DFT results

formula, space group, theory, remark, top zone-centre optical mode [1/cm]
orthorhombic GaBiSe₄ (gallium bismuth selenide), Cmmm, DFT-PBEsol, without LO-TO splitting, 192